RbSbO₂ (001) surface in C2/c, t_film = 7.0 Å by HSE06 -> VBM depth below vacuum 4.94 eV
TiGeN₂O (010) surface in Cc, t_film = 6.0 Å by r2SCAN -> VBM depth below vacuum 5.56 eV
Ba2Hf3O8 in C2/m, (110) surface, 11.4 Å film by PBEsol -> VBM depth below vacuum 4.99 eV
Al₂MoO₆ (001) surface in P4₂/mnm, t_film = 17.1 Å by r2SCAN -> VBM depth below vacuum 5.49 eV
MgHg₄Te₅ (010) surface in R3m, t_film = 4.6 Å by AM05 -> VBM depth below vacuum 5.23 eV
Sr₃SSe₂ (11-20) surface in P-3m1, t_film = 10.8 Å by LDA -> VBM depth below vacuum 3.79 eV
In₅NAs₃Sb (11-20) surface in R3m, t_film = 6.3 Å by PBEsol -> VBM depth below vacuum 4.90 eV
PdGeSe₄ in P2/m, nanosheet, number of layers: 2 by rVV10 -> VBM depth below vacuum 5.65 eV
Sr₃AsBi (100) surface in Pmmn, t_film = 9.6 Å by r2SCAN -> VBM depth below vacuum 4.00 eV
Al₅PSb₄ (11-20) surface in R3m, t_film = 8.5 Å by r2SCAN -> VBM depth below vacuum 5.24 eV
WSiC₂ (11-20) surface in R3m, t_film = 6.2 Å by LDA -> VBM depth below vacuum 4.88 eV
CaZrP₂ (11-20) surface in R3m, t_film = 5.7 Å by PBEsol -> VBM depth below vacuum 3.98 eV
MgPbSe2 in C2/m, (100) surface, 16.2 Å film by HSE12 -> VBM depth below vacuum 4.81 eV
TlCrVI6 in P312, (11-20) surface, 3.5 Å film by HISS (remark: doubtful: a label or description may not fit the structure that was computed) -> VBM depth below vacuum 6.94 eV
B₄CO₄ (110) surface in I-4, t_film = 4.0 Å by r2SCAN+D4 -> VBM depth below vacuum 7.79 eV
Nb₂Sn₃S₁₀ in C2/m, nanosheet, number of layers: 1 by TASK -> VBM depth below vacuum 5.78 eV
Cu₂HfS₂Se (100) surface in C2/m, t_film = 9.2 Å by PBEsol -> VBM depth below vacuum 4.69 eV
Ba₂Si (001) surface in Pnma, t_film = 14.9 Å by HSE12s -> VBM depth below vacuum 2.06 eV
Ag₂Te₃S (010) surface in Cc, t_film = 18.1 Å by HSE06 -> VBM depth below vacuum 4.58 eV
MgSiPAs, (010) film, about 8 Å thick ({110} on the underlying tetragonal axes) by LDA -> VBM depth below vacuum 5.38 eV
AlNbO₄ (001) surface in P2/c, t_film = 12.2 Å by LDA -> VBM depth below vacuum 7.02 eV
AuTlBr₄ in C2/m, nanosheet, number of layers: 1 by LDA -> VBM depth below vacuum 6.43 eV
HgZn₃STe₃ (11-20) surface in P3m1, t_film = 10.6 Å by BEEF-vdW -> VBM depth below vacuum 5.30 eV
Re₂STe₃ in P-1, nanosheet, number of layers: 1 by vdW-DF -> VBM depth below vacuum 4.89 eV
BaAg₂Te₂ (010) surface in Pnma, t_film = 9.2 Å by mBEEF -> VBM depth below vacuum 4.54 eV
CaMg₅Se₆ (010) surface in C2/m, t_film = 5.9 Å by r2SCAN -> VBM depth below vacuum 4.72 eV
Rb2CaSn2Se4 in C2/m, (010) surface, 4.2 Å film by BLYP -> VBM depth below vacuum 4.14 eV
InSiO3 in P-31m, (11-20) surface, 7.1 Å film by HISS -> VBM depth below vacuum 8.45 eV
InSbSe₂ (10-10) surface in R-3m, t_film = 9.6 Å by HSE06 -> VBM depth below vacuum 4.45 eV
Pt3PdSe8 in R-3m, sheet, 1 layer by rev-vdW-DF2 -> VBM depth below vacuum 5.61 eV
Cs₂CrF₆, thin film exposing the (110) face, thickness t ≈ 13 Å by r2SCAN -> VBM depth below vacuum 6.55 eV
CsBH4, (001) film, about 14 Å thick (on the ordered crystal's own axes), with F for the outermost H by r2SCAN -> VBM depth below vacuum 6.57 eV